Formula & Case & Theory & Remark & Result \\
\hline
α-cristobalite SiO₂(101) slab with 4.9 single Si–OH groups per square nanometer of surface & reaction O-AlBr2* + H → O-AlBr* + HBr (ligand's removal by a hydrogen atom; following O-H* + AlBr3 → O-AlBr2* + HBr; the grafted Al is bonded to one O and one OH of the surface), lateral cell size 1.63 nm² & r2SCAN+rVV10 & - & zero-point energy correction to the activation barrier from the adsorbed state 0.08 eV; zero-point energy correction to the transition-state energy relative to the separated reactants 0.12 eV; zero-point vibrational energy (ZPVE) correction to the energy of reaction, from separated reactants to separated products 0.12 eV \\
unsupported 6-cation-layer slab model of the rutile (P42/mnm) TiO₂ (101) surface & 2×1 lateral supercell (A = 50 Å²), top and bottom surfaces each carrying 7 H₂O & r2SCAN+rVV10 & not checked against measurements; some molecules are loosely bound and turn easily; sensitive to the arrangement of H & absolute value of the vacuum-level discontinuity across the film 0.12 eV; ionization potential change ΔI compared with the bare slab (bulk valence band top to vacuum level, both faces averaged) -0.09 eV \\
free-standing α-Al₂O₃(011̄2) slab (corundum, R3̄c) with 3 cation layers & Miller indices referred to a 4.8 × 4.8 × 13.0 Å cell, clean surface & HSE06 on r2SCAN+rVV10 geometries & not checked against measurements; the k-mesh can miss a band edge & χ (from bulk CBM, face with higher E_vac) 1.53 eV; depth of the bulk conduction band minimum below vacuum on the lower-vacuum-level side -0.39 eV \\
amorphous In-Ga-Zn oxide (In:Ga:Zn = 5:1:6) & O atom (bonded to 1 In and 3 Zn; 3.07 Å from the defect) at interstitial H (charge +1; as a hydroxyl; nearest metals Zn at 2.2 Å, Zn at 2.5 Å, In at 2.6 Å, In at 2.7 Å and Ga at 2.9 Å) & LAK on r2SCAN geometries & such values missed their lab check; a learned potential made the glass & ¹⁷O quadrupole coupling C_Q (eQV_zz/h) 3.02 MHz \\
Cu substituting for Al at the asymmetric 31° grain boundary (-5 -3 4)/(-3 2 1) in θ-CuAl2 & most stable configuration found, antisite areal density 1.81 nm⁻² & PBEsol + Landauer transport & the same calculation in r2SCAN missed its lab check on pure metals' clean boundaries; includes any change in the boundary's own structure & RA_doped − RA_clean 0.053 fΩ m² \\
the gas-phase abstraction SiH2I2 + SiH3 → SiH2I + SiH3I & - & transition-state theory with Eckart tunneling on ωB97M-V//ωB97X-D3(BJ) & - & decadic logarithm of the fraction of reactive collisions in the infinite-pressure limit at 100 °C -8.0; decadic logarithm of the fraction of reactive collisions in the infinite-pressure limit at 200 °C -7.3; decadic logarithm of the fraction of reactive collisions in the infinite-pressure limit at 300 °C -6.7; decadic logarithm of the fraction of reactive collisions in the infinite-pressure limit at 400 °C -6.4 \\
MFM capacitor at 0 V (ferroelectric: Pca21 Hf₀.₅Zr₀.₅O₂ (111), both electrodes: Pt (111)) & 6 cation planes thick, ordered alloy, fcc Pt strained to fit the film, abrupt single-domain model, polarization counted from cubic fluorite, polarized from bottom to top, with one O vacancy just under cation plane 2 from the bottom (by its place in the cubic fluorite), on a site that is threefold in the bulk, one per 45 Å², neutral cell & r2SCAN+rVV10 & not checked against measurements; an electrode reconstructed; the defect is spread over several sites & relaxed d_min(vac–Zr) 2.53 angstrom; relaxed d_min(vac–O) 1.63 angstrom; relaxed d_min(vac–Hf) 2.02 angstrom \\
Si & Au on a lattice site (Au(Si)), charge 0, spin 1/2, about C1 symmetry, nucleus: Si with 3 Si at 2.30 to 2.39 Å and 1 Au at 2.41 Å, 3.82 Å from the atom with the most spin & DD-PBE0 on HSE06 geometries & not the lowest state that a search found; the ground state is unsure; rough, as it's sensitive to the k-mesh; the isotropic part lacks core polarization & ²⁹Si Fermi contact term 24.3 MHz; anisotropic ²⁹Si hyperfine constant b (A∥ = a + 2b) 4.35 MHz \\